At the PBE-D3(BJ) level, SiO2 with ATO topology at 370 K and 4 bar shows an energy relative to quartz of 8.5 kJ/mol per T.